Calculated properties

gas-phase dissociation 2-C5F8 → C2F5 + CF3CC, parent molecule: octafluoro-2-pentyne; ωB97M-V//ωB97X-D3(BJ) (remark: not checked against measurements); bond dissociation energy (BDE) at 0 K: 5.37 eV
gas-phase dissociation HfEt → Hf + C2H5; r2SCAN-D4//ωB97X-D3(BJ) (remark: not checked against measurements; an atom's spin-orbit lowering may be too small); bond dissociation energy (BDE) at 0 K: 2.61 eV
dissociation of TaH2F into TaH2 and F in the gas phase; B2GP-PLYP-D3(BJ)//ωB97X-D3(BJ) (remark: not checked against measurements; a ground state's spin is unsure); bond dissociation energy (BDE) at 0 K: 6.92 eV
the gas-phase dissociation TaCl5(OH2) → TaCl5 + H2O; r2SCAN-D4//ωB97X-D3(BJ) (remark: not checked against measurements); bond dissociation energy (BDE) at 0 K: 0.72 eV
vapor-phase InCl(NH3) splitting into neutral InCl and NH3 fragments; B2GP-PLYP-D3(BJ)//ωB97X-D3(BJ) (remark: not checked against measurements); bond dissociation energy (BDE) at 0 K: 0.44 eV
dissociation of GeS2 into GeS and S in the gas phase; CCSD(T)//ωB97X-D3(BJ) (remark: not checked against measurements); bond dissociation energy (BDE) at 0 K: 2.62 eV
gas-phase dissociation SiMe3(OiPr) → SiMe2(OiPr) + CH3; B2GP-PLYP-D3(BJ)//ωB97X-D3(BJ) (remark: not checked against measurements); bond dissociation energy (BDE) at 0 K: 3.89 eV
dissociation of CH2BrI into CH2I and Br in the gas phase; r2SCAN-D4//ωB97X-D3(BJ) (remark: not checked against measurements); bond dissociation energy (BDE) at 0 K: 2.60 eV
gas-phase dissociation Hguan → CH3CHNHC(N(CH3)2)NCH(CH3)2 + CH3, parent molecule: N,N'-diisopropyl-N'',N''-dimethylguanidine; r2SCAN-D4//ωB97X-D3(BJ) (remark: not checked against measurements); bond dissociation energy (BDE) at 0 K: 3.09 eV
dissociation of TaH2F into TaHF and H in the gas phase; r2SCAN-D4//ωB97X-D3(BJ) (remark: not checked against measurements; a ground state's spin is unsure); bond dissociation energy (BDE) at 0 K: 3.28 eV
vapor-phase HfF4(AsH3) splitting into neutral HfF4 and AsH3 fragments; r2SCAN-D4//ωB97X-D3(BJ) (remark: not checked against measurements); bond dissociation energy (BDE) at 0 K: 0.30 eV
dissociation of MoOClI into MoOCl and I in the gas phase; PBE0-D3(BJ)//ωB97X-D3(BJ) (remark: not checked against measurements); bond dissociation energy (BDE) at 0 K: 3.10 eV
the gas-phase dissociation GeCl2Br → GeCl2 + Br; r2SCAN-D4//ωB97X-D3(BJ) (remark: not checked against measurements); bond dissociation energy (BDE) at 0 K: 1.61 eV
gas-phase dissociation GeMeEt → GeMe + C2H5; ωB97M-V//ωB97X-D3(BJ) (remark: not checked against measurements); bond dissociation energy (BDE) at 0 K: 2.55 eV
dissociation of (CF3)2CO into CF3C(O)CF2 and F in the gas phase, parent molecule: hexafluoroacetone; CCSD(T)//ωB97X-D3(BJ) (remark: not checked against measurements); bond dissociation energy (BDE) at 0 K: 4.84 eV
the gas-phase dissociation SFBr → SBr + F; B2GP-PLYP-D3(BJ)//ωB97X-D3(BJ) (remark: not checked against measurements); bond dissociation energy (BDE) at 0 K: 3.33 eV